{"compound": "α-aluminum(III) oxide", "space_group": "R-3c", "system": "Ag substituting for Al, in its lowest form at each charge", "method": "HSE06", "remark": "the supercell may bias an open shell's anisotropy; not checked against measurements", "lowest principal value of the elastic dipole (positive if it expands the crystal) (charge -1, Fermi level at the valence band top) [eV]": 11.1, "middle principal value of the elastic dipole (positive if it expands the crystal) (charge -1, Fermi level at the valence band top) [eV]": 20.7, "highest principal value of the elastic dipole (positive if it expands the crystal) (charge -1, Fermi level at the valence band top) [eV]": 25.8}